Simulation summary

| Formula | Space group | Theory | Formation energy [eV per atom] |
|---|---|---|---|
| Sc3SbSe2 | C2/c, #15 | DFT-PBEsol | -1.4 |
| Fe6Ge2Si | P-62m, #189 | DFT-r2SCAN | -0.1 |
| La4ThBi5 | I4/m, #87 | r2SCAN+rVV10 | -1.2 |
| CuMg2InS4 | Pmn21, #31 | r2SCAN+rVV10 | -1.1 |
| RbBiSiS4 | P21/c, #14 | DFT-r2SCAN | -0.9 |
| SrLaCoO4 | I4mm | r2SCAN+U | -2.7 |
| HgSn2Bi2 | I4/mmm, #139 | r2SCAN+rVV10 | 0.2 |
| Si2Te | Cmcm, #63 | r2SCAN+rVV10 | 0.0 |
| CaCdO2 | R-3m, #166 | DFT-r2SCAN | -2.2 |
| LaGaTe2 | Cmcm | r2SCAN+rVV10 | -1.2 |
| TaWB | P4/mbm, #127 | DFT-r2SCAN | -0.5 |
| L12 ZrIr3 | Pm-3m | DFT-r2SCAN | -0.8 |